Calculated properties

Compound & Space group & Case & Method & Remark & Result \\
\hline
gas-phase dissociative electron attachment e⁻ + SbCl2(OiPr) → SbCl(OiPr)⁻ + Cl & - & - & CCSD(T)//ωB97X-D3(BJ) & not checked against measurements & Eth (thermochemical, 0 K) 2.00 eV \\
a-GaZnO (Ga:Zn = 5:1) & - & O atom (bonded to 3 Ga at 1.87 to 1.94 Å), quenched structure 8, no defects & HSE06 on r2SCAN geometries & such values missed their lab check; a learned potential made the glass & electric quadrupole coupling constant C_Q of the O-17 nucleus 7.30 MHz \\
InAlP₂ & P4̄m2, tetragonal & Ba(Al) & DD-RSH-CAM & a charge may not be stable; a further charge may be stable; this method missed its lab check & most positive stable charge state 2 e \\
rutile SnO₂ & P4₂/mnm, tetragonal & N(O), overall spin moment 2 μB when the defect charge is +1, 1 μB when it is 0 & DD-r2SCAN & one charge is never the lowest (negative U) & generalised configuration coordinate offset ΔQ between the +1 and 0 charge states 3.19 amu^½ Å; largest atomic displacement between the +1 and 0 charge states 0.21 Å \\
(101) surface of α-cristobalite SiO₂ with 4.9 Q³ silanols/nm² & - & gain peak (mostly the umbrella of CH3 bonded to Al) in the infrared difference spectrum (after less before, reacting groups only, field normal to the surface, 20 cm-1 line width) of the step O-SiMe3* + AlMe2(OiPr) → O-AlMe(OiPr)* + SiMe4 (earlier: SiMe3(NMe2) binds at O-H and loses NMe2 as HNMe2), simulation cell of 1.6 nm² & r2SCAN+rVV10 & not checked against measurements; the product may have lower forms & per-cell gain in infrared absorption intensity, given as that of one equally tall line 18 km/mol \\
In_i in amorphous Ti₄₇N₃₃O₂₀ & - & seeded in the largest open-volume sites and relaxed, site-averaged & r²SCAN & a learned potential made the glass & Bader partial charge of indium at rest, not at the saddle point 0.14 e; VB(In), relaxed site 20.9 Å3; magnetic moment of In at its equilibrium site 0 μ_B; minimum interatomic distance to In at its resting site 2.33 Å \\
Cu(CH3CH(CH3)NC(CH3)NC(CH3)CH3) adsorbed on Al/Cu-terminated θ-CuAl2(101) & - & - & rev-vdW-DF2 & - & d(Cu–N) in the adsorbate 1.97 Å \\
HfO₂ & P4₂/nmc, tetragonal & Ni(Hf) & r²SCAN & - & Bader charge of the Ni atom in charge state -4 0.25 e \\